Calculated properties

V_O in a-InGaZnO₄ (average over 3 sites, each O site surrounded by 2 In + 1 Zn) was studied in HSE06 (remark: a learned potential made the glass; probably too shallow; leaves out levels buried in the valence band; some of its traps are shallow in r2SCAN, and may ionise in a larger cell), where its filled Kohn-Sham defect level relative to the conduction band minimum (charge 0) equals -1.38 eV.